Q: What does PBE+D3(BJ) give for a (10-10)-oriented slab of cadmium(II) selenide (~15 Å thick, outermost Se replaced by S)?
A: The electron affinity χ is 4.7 eV.